DFT results

hybrid DFT (HSE06) run on MgB₂O₄ (magnesium metaborate) [#15], (100) slab, outermost layer B, subsurface 2 O, from the bulk band edges finished: E_vac − E_VBM = 7.92 eV
r2SCAN with HSE06 band edges run on CuGa₂AsS₂ [#119], substitutional carbon on the arsenic site finished: transition level ε(0/-1) measured from the VBM = 0.07 eV, transition level ε(0/-1) measured down from the CBM = 1.09 eV
r2SCAN+U run on gillespite II (BaFeSi₄O₁₀), (001) slab, outermost layer Ba, subsurface 2 O finished: sphere-integrated magnetisation of the outermost iron atoms = 3.43 μ_B
r2SCAN with HSE06 band edges run on CaGaO(BO₃) [#37], substitutional magnesium on the gallium site, in the growth that favours it most (remark: further charges may be stable) finished: E_f(q = 0, EF = E_VBM) = 2.05 eV, E_f(q = -1, EF = E_VBM) = 4.24 eV